With PBEsol on HSE06 geometries, we obtain for the sodium-sodium pair (Na_Mg–Na_Mg) in B1 magnesium oxide (charge 0, spin 1, about D2h symmetry, nucleus: Mg with 6 O at 2.07 to 2.19 Å, 2.19 Å from the atom with the most spin, mean of 4 alike) (remark: HSE06, which gave the structure, may spread the hole too far; not a gapped ground state in this method) a quadrupole coupling eQVzz/h of ²⁵Mg of 2.24 MHz and a net spin on the atom (in its Voronoi cell) of -0.002 electrons.